- copper, (111)-cut slab, ca. 10 Å thick, outermost copper exchanged for nickel: DFT-PBEsol net magnetic moment μ 0.1 μ_B/atom
- Co1 Fe4 (space group I4/m): DFT-r2SCAN net magnetic moment μ 2.5 μ_B/atom
- 2H-barium manganite (space group P63/mmc): DFT-r2SCAN net magnetic moment μ 0.6 μ_B/atom
- S6 Sn2 V1 (space group C2/m): DFT (LDA) net magnetic moment μ 0.1 μ_B/atom
- Co2 Cu1 (space group P-3m1): DFT-PBE net magnetic moment μ 1.1 μ_B/atom
- Ni1 Pt1, (100)-cut slab, slab thickness ca. 9 Å, Miller indices {111} referred to the underlying cubic lattice: BLYP net magnetic moment μ 0.6 μ_B/atom
- Co1 Mn2 Ni12 Pt1 (space group I4/mmm): DFT-r2SCAN net magnetic moment μ 1.2 μ_B/atom
- CoCu (space group P-6m2), (11-20) surface, 3.7 Å film: PW91 net magnetic moment μ 0.9 μ_B/atom
- europium(II) oxide, (110)-cut slab, ca. 9 Å thick, outermost europium exchanged for cerium: DFT-PBEsol net magnetic moment μ 2.4 μ_B/atom
- C2 Co1 N2 S2 (space group C2/m), isolated sheet, 2 layers thick: rVV10 net magnetic moment μ 0.1 μ_B/atom
- Ti3Co2NiGe3 (space group Amm2): vdW-DF-cx net magnetic moment μ 0.0 μ_B/atom
- S8 Sn3 V1 (space group P-3m1): DFT (LDA) net magnetic moment μ 0.1 μ_B/atom
- Co1 Cu2 (space group I4/mmm): DFT (LDA) net magnetic moment μ 0.5 μ_B/atom
- vanadium dioxide(R): AM05 net magnetic moment μ 0.3 μ_B/atom
- (10-10)-oriented Cr1 Mn3 Te4 surface (space group P-3m1), film thickness 7.1 Å: DFT-PBEsol (remark: not the ground state; doubtful) net magnetic moment μ 1.9 μ_B/atom
- L10 NiFe (space group P4/mmm), (110) surface, 3.5 Å film: DFT-PBEsol net magnetic moment μ 1.8 μ_B/atom
- MnNiSe2 (space group R3m): DFT (LDA) net magnetic moment μ 0.8 μ_B/atom
- (11-20)-oriented Ag1 Co1 surface (space group R-3m), film thickness 5.4 Å: WC net magnetic moment μ 0.9 μ_B/atom
- (10-11)-oriented iron(III) oxide surface (space group R-3c), film thickness 5.8 Å: DFT-r2SCAN net magnetic moment μ 1.3 μ_B/atom
- (110)-oriented Al2 Co1 Rh1 surface (space group P4/mmm), film thickness 6.2 Å: r2SCAN+rVV10 net magnetic moment μ 0.2 μ_B/atom
- ordered EuSe0.25S0.75 (space group Pm-3m): PW91 net magnetic moment μ 3.5 μ_B/atom
- Ag1 Au5, (110)-cut slab, thickness ≈ 8 Å, indexed as {210} in the underlying cubic cell, Ni substituted for the outermost Au: DFT-r2SCAN net magnetic moment μ 0.2 μ_B/atom
- Fe2 Ni1 O12 Pt1 Sr4 (space group I4/mmm): PBE+U net magnetic moment μ 0.5 μ_B/atom
- ferrite (iron), (111) facet, film thickness 4.1 Å: DFT-PBE net magnetic moment μ 2.7 μ_B/atom
- (11-20)-oriented cobalt aluminide surface (space group R-3m), film thickness 6.7 Å: DFT-PBEsol net magnetic moment μ 0.4 μ_B/atom
- CrF2 (space group P21/c), (010) surface, 11.6 Å film: DFT-HSE06 net magnetic moment μ 1.3 μ_B/atom
- Fe2CoPt (space group Cmcm), (001) surface, 4.1 Å film: DFT-PBEsol net magnetic moment μ 2.0 μ_B/atom
- (101)-oriented iron distannide surface (space group I4/mcm), film thickness 6.1 Å: DFT-r2SCAN (remark: not the ground state) net magnetic moment μ 0.8 μ_B/atom
- FePd (space group R-3m), (11-20) surface, 8.1 Å film: DFT-PBE net magnetic moment μ 1.7 μ_B/atom
- Co1 Fe3, (010)-cut slab, thickness ≈ 8 Å, indexed as {110} in the underlying cubic cell, Pd substituted for the outermost Co: DFT-PBE net magnetic moment μ 2.2 μ_B/atom
- (10-10)-oriented hcp cobalt surface (space group P63/mmc), film thickness 10.6 Å: RPBE net magnetic moment μ 1.6 μ_B/atom
- Fe1 Mn1 P2 Te6 (space group R3), isolated sheet, layer number N = 1: HSEsol net magnetic moment μ 0.4 μ_B/atom